Calculated properties

formula & space group & system & functional & remark & result \\
\hline
orthorhombic silicon carbodiimide nitride & No. 41 & Na atom occupying a C lattice site & r²SCAN & this charge state isn't settled & nearest-neighbor Na-N distance (charge state 0) 2.27 Å; Δr(Na) from the lattice site, q = 0 2.51 Å; nearest-neighbor Na-N distance (charge state -1) 2.31 Å; Δr(Na) from the lattice site, q = -1 2.19 Å; nearest-neighbor Na-N distance (charge state -3) 2.32 Å; Δr(Na) from the lattice site, q = -3 2.22 Å \\
monoclinic ordered Ga$_{0.125}$Al$_{0.875}$N & No. 8 & Na at an interstitial site, alloy with ordered site occupancies & HSE & this charge state isn't settled & nearest-neighbor Na-N distance (charge state -1) 2.21 Å \\
monoclinic ordered Sc$_{0.125}$Al$_{0.875}$N & No. 8 & Na at an interstitial site, alloy with ordered site occupancies & r²SCAN & - & nearest-neighbor Na-N distance (charge state +1) 2.12 Å; nearest-neighbor Na-N distance (charge state 0) 2.11 Å \\
α-Si3N4 & P31c & Na on Si's site, on the 6c site with 4 N neighbours at a mean 1.74 Å & DD-RSH-CAM & this charge state isn't settled & nearest-neighbor Na-N distance (charge state -3) 2.04 Å; Δr(Na) from the lattice site, q = -3 0.14 Å \\